First-principles data

Task: estimate the r2SCAN meta-GGA result for the (010) surface plane of La3Pd3Ge (Imm2) (slab thickness = 4.3 Å).
Answer: mean nearest-neighbour distance 2.734 Å, z_max − z_min of the slab's atomic positions 3.132 Å and closest atom–atom distance 2.538 Å

Q: What does optPBE-vdW give for the (11-20) surface of Pd2InGa (P63/mmc) (8.3 Å film)?
A: The N(E) within ~0.2 eV of EF is 0.419 states/eV per atom.

Task: estimate the N12 result for ordered Sb2Se1.5Te1.5 (Cm) (remark: doubtful: the gap is so narrow that the bands may be crossed or inverted).
Answer: theoretical bandgap 0.12 eV
In the lab, Sb2Se1.5Te1.5 (alloy) shows an optical gap of 0.09 eV (optical properties).

Task: estimate the HSE06 hybrid DFT result for B replacing Ga (B_Ga) (site 1 of 2) in ZnGa4GeN6 (Cm) (1/12 substitution).
Answer: theoretical widest DOS gap near the Fermi level EF 2.647 eV and theoretical energy gap between occupied and unoccupied states 2.647 eV